DFT results

Q: What does ωB97M-V/SMD//B3LYP-D4 with 12 explicit outer waters plus a DLPNO-CCSD(T) correction found without them give for [Ru(H2O)6]²⁺ + C3H2O4²⁻ = [Ru(C3H2O4)(H2O)4] + 2 H2O (aqueous) (ligand, in any protonation state: malonate) (remark: the same calculation in ωB97M-V/SMD missed its lab check; the method's mean absolute error on like measurements is 2.3 log units; a structure keeps a stray imaginary mode)?
A: The base-10 logarithm of the binding constant K at 25 °C is 10.3.

Task: estimate the ωB97M-V/SMD//B3LYP-D4 with 12 explicit outer waters result for the aqueous equilibrium [Ni(H2O)6]²⁺ + C3H6NO3⁻ ⇌ [Ni(C3H6NO3)(H2O)4]⁺ + 2 H2O (ligand, in any protonation state: L-serinate) (remark: this method missed its lab check; the method's mean absolute error on like measurements is 1.8 log units).
Answer: base-10 logarithm of the binding constant K at 25 °C 10.5 and standard Gibbs energy of reaction (ΔrG°) at 25 °C -59.7 kJ mol⁻¹

Q: What does PBE0-D3(BJ)/SMD//B3LYP-D4 with no outer waters give for the displacement of one H2O from [Co(H2O)6]²⁺(aq) by NCS⁻(aq) to form [Co(NCS)(H2O)5]⁺(aq) (ligand, in any protonation state: thiocyanate) (remark: the same calculation in ωB97M-V/SMD missed its lab check; the method's mean absolute error on like measurements is 8.8 log units)?
A: The base-10 logarithm of the binding constant K at 25 °C is 6.6.

Q: What does r²SCAN-D4/SMD//B3LYP-D4 with no outer waters give for C3H4N2 binding to [In(H2O)6]³⁺ in water (giving [In(C3H4N2)(H2O)5]³⁺ + H2O) (ligand, in any protonation state: pyrazole) (remark: the same calculation in ωB97M-V/SMD missed its lab check; the method's mean absolute error on like measurements is 8.8 log units; a structure keeps a stray imaginary mode)?
A: The base-10 logarithm of the binding constant K at 25 °C is 2.7.

Q: What does PBE0-D3(BJ)/SMD//B3LYP-D4 with no outer waters give for the aqueous equilibrium [Co(H2O)6]²⁺ + C4H2O4²⁻ ⇌ [Co(C4H2O4)(H2O)5] + H2O (ligand, in any protonation state: maleate) (remark: the same calculation in ωB97M-V/SMD missed its lab check; the method's mean absolute error on like measurements is 8.8 log units)?
A: The base-10 logarithm of the binding constant K at 25 °C is 11.4.

Q: What does ωB97M-V/C-PCM//B3LYP-D4 with no outer waters give for [In(H2O)6]³⁺ + C2F3O2⁻ ⇌ [In(C2F3O2)(H2O)5]²⁺ + H2O in water (ligand, in any protonation state: trifluoroacetate) (remark: the same calculation in ωB97M-V/SMD missed its lab check)?
A: The base-10 logarithm of the binding constant K at 25 °C is 11.2.

Q: What does PBE0-D3(BJ)/SMD//B3LYP-D4 with 12 explicit outer waters give for [Ni(H2O)6]²⁺ + Cl⁻ = [NiCl(H2O)5]⁺ + H2O in aqueous solution (remark: the same calculation in ωB97M-V/SMD missed its lab check; the method's mean absolute error on like measurements is 2.2 log units)?
A: The base-10 logarithm of the binding constant K at 25 °C is 0.1.

Task: estimate the ωB97M-V/SMD//B3LYP-D4 with no outer waters result for the aqueous equilibrium [Zn(H2O)6]²⁺ + NH2OH ⇌ [Zn(NH2OH)(H2O)5]²⁺ + H2O (ligand, in any protonation state: hydroxylamine) (remark: this method missed its lab check; the method's mean absolute error on like measurements is 8.1 log units; a structure keeps a stray imaginary mode).
Answer: base-10 logarithm of the binding constant K at 25 °C 1.2 and standard Gibbs energy of reaction (ΔrG°) at 25 °C -7.1 kJ mol⁻¹

Q: What does PBE0-D3(BJ)/SMD//B3LYP-D4 with no outer waters give for aqueous complex formation ([Pt(H2O)4]^2+ + C2H4NO2^- = [Pt(C2H4NO2)(H2O)2]^+ + 2 H2O) (ligand, in any protonation state: glycinate) (remark: the same calculation in ωB97M-V/SMD missed its lab check; the method's mean absolute error on like measurements is 8.8 log units)?
A: The base-10 logarithm of the binding constant K at 25 °C is 32.6.

Task: estimate the ωB97M-V/SMD//B3LYP-D4 with 12 explicit outer waters result for C2H3N binding to [Ni(H2O)6]²⁺ in water (giving [Ni(C2H3N)(H2O)5]²⁺ + H2O) (ligand, in any protonation state: acetonitrile) (remark: this method missed its lab check; the method's mean absolute error on like measurements is 1.8 log units).
Answer: base-10 logarithm of the binding constant K at 25 °C 4.5 and standard Gibbs energy of reaction (ΔrG°) at 25 °C -25.9 kJ mol⁻¹

Task: estimate the PBE0-D3(BJ)/SMD//B3LYP-D4 with 12 explicit outer waters result for [TiF(H2O)5]3+ + F- = [TiF2(H2O)4]2+ + H2O (aqueous) (remark: the same calculation in ωB97M-V/SMD missed its lab check; the method's mean absolute error on like measurements is 2.2 log units).
Answer: base-10 logarithm of the binding constant K at 25 °C 10.1

Q: What does r²SCAN-D4/SMD//B3LYP-D4 with no outer waters give for the aqueous equilibrium [Mg(H2O)6]²⁺ + C2H3O2⁻ ⇌ [Mg(C2H3O2)(H2O)5]⁺ + H2O (ligand, in any protonation state: acetate) (remark: the same calculation in ωB97M-V/SMD missed its lab check; the method's mean absolute error on like measurements is 8.8 log units)?
A: The base-10 logarithm of the binding constant K at 25 °C is 6.8.

Q: What does r²SCAN-D4/SMD//B3LYP-D4 with no outer waters give for Cu(C2H8N2)(H2O)+ + C2H8N2 = Cu(C2H8N2)2+ + H2O (aqueous) (ligand, in any protonation state: ethylenediamine) (remark: the same calculation in ωB97M-V/SMD missed its lab check; the method's mean absolute error on like measurements is 8.8 log units)?
A: The base-10 logarithm of the binding constant K at 25 °C is 8.4.

Task: estimate the r²SCAN-D4/SMD//B3LYP-D4 with 12 explicit outer waters result for the reaction of [TiCl3(H2O)3]⁺ with Cl⁻ in water to give dissolved [TiCl4(H2O)2] and H2O (remark: the same calculation in ωB97M-V/SMD missed its lab check; the method's mean absolute error on like measurements is 1.9 log units).
Answer: base-10 logarithm of the binding constant K at 25 °C -1.8

Q: What does r²SCAN-D4/SMD//B3LYP-D4 with no outer waters give for the aqueous equilibrium [RhCl5(H2O)]²⁻ + Cl⁻ ⇌ [RhCl6]³⁻ + H2O (remark: the same calculation in ωB97M-V/SMD missed its lab check; the method's mean absolute error on like measurements is 8.8 log units)?
A: The base-10 logarithm of the binding constant K at 25 °C is -2.0.

Q: What does ωB97M-V/SMD//B3LYP-D4 with 12 explicit outer waters plus a DLPNO-CCSD(T) correction found without them give for the ligand substitution [Au(H2O)2]⁺ + C5H7O2⁻ → [Au(C5H7O2)(H2O)] + H2O in aqueous solution (ligand, in any protonation state: acetylacetonate) (remark: the same calculation in ωB97M-V/SMD missed its lab check; the method's mean absolute error on like measurements is 2.3 log units)?
A: The base-10 logarithm of the binding constant K at 25 °C is 16.4.

Q: What does PBE0-D3(BJ)/SMD//B3LYP-D4 with no outer waters give for the displacement of one H2O from [Co(H2O)6]²⁺(aq) by C6H5O⁻(aq) to form [Co(C6H5O)(H2O)5]⁺(aq) (ligand, in any protonation state: phenolate) (remark: the same calculation in ωB97M-V/SMD missed its lab check; the method's mean absolute error on like measurements is 8.8 log units)?
A: The base-10 logarithm of the binding constant K at 25 °C is 8.8.

Task: estimate the ωB97M-V/SMD//B3LYP-D4 with no outer waters result for the ligand-exchange equilibrium [Cd(H2O)7]²⁺ + C2H7NO ⇌ [Cd(C2H7NO)(H2O)4]²⁺ + 3 H2O in water (ligand, in any protonation state: ethanolamine) (remark: this method missed its lab check; the method's mean absolute error on like measurements is 8.1 log units).
Answer: base-10 logarithm of the binding constant K at 25 °C 7.1 and standard Gibbs energy of reaction (ΔrG°) at 25 °C -40.5 kJ mol⁻¹

Q: What does ωB97M-V/SMD//B3LYP-D4 with 12 explicit outer waters plus a DLPNO-CCSD(T) correction found without them give for the aqueous equilibrium [HfF5(H2O)2]⁻ + F⁻ ⇌ [HfF6]²⁻ + 2 H2O (remark: the same calculation in ωB97M-V/SMD missed its lab check; the method's mean absolute error on like measurements is 2.3 log units)?
A: The base-10 logarithm of the binding constant K at 25 °C is 3.9.

Q: What does PBE0-D3(BJ)/SMD//B3LYP-D4 with 12 explicit outer waters give for the ligand substitution [Ru(H2O)6]³⁺ + C6H8N3O2⁻ → [Ru(C6H8N3O2)(H2O)3]²⁺ + 3 H2O in water (ligand, in any protonation state: L-histidinate) (remark: the same calculation in ωB97M-V/SMD missed its lab check; the method's mean absolute error on like measurements is 2.2 log units)?
A: The base-10 logarithm of the binding constant K at 25 °C is 27.6.

Task: estimate the ωB97M-V/SMD//B3LYP-D4 with 12 explicit outer waters plus a DLPNO-CCSD(T) correction found without them result for the displacement of one H2O from [Zn(H2O)6]²⁺(aq) by H3SiO4⁻(aq) to form [Zn(H3SiO4)(H2O)5]⁺(aq) (ligand, in any protonation state: silicate) (remark: the same calculation in ωB97M-V/SMD missed its lab check; the method's mean absolute error on like measurements is 2.3 log units).
Answer: base-10 logarithm of the binding constant K at 25 °C 3.5

Q: What does r²SCAN-D4/SMD//B3LYP-D4 with 12 explicit outer waters give for the aqueous equilibrium [AuI2]⁻ + I⁻ ⇌ [AuI3]²⁻ (remark: the same calculation in ωB97M-V/SMD missed its lab check; the method's mean absolute error on like measurements is 1.9 log units; a species often fell apart among outer waters)?
A: The base-10 logarithm of the binding constant K at 25 °C is -6.9.

Task: estimate the ωB97M-V/C-PCM//B3LYP-D4 with no outer waters result for the reaction [Co(H2O)6]³⁺ + C2H7NO ⇌ [Co(C2H7NO)(H2O)4]³⁺ + 2 H2O in aqueous solution (ligand, in any protonation state: ethanolamine) (remark: the same calculation in ωB97M-V/SMD missed its lab check).
Answer: base-10 logarithm of the binding constant K at 25 °C 20.0

Task: estimate the ωB97M-V/SMD//B3LYP-D4 with no outer waters result for NH3 binding to [Pb(NH3)3(H2O)2]²⁺ in water (giving [Pb(NH3)4(H2O)]²⁺ + H2O) (remark: this method missed its lab check; the method's mean absolute error on like measurements is 8.1 log units).
Answer: base-10 logarithm of the binding constant K at 25 °C 0.4 and standard Gibbs energy of reaction (ΔrG°) at 25 °C -2.4 kJ mol⁻¹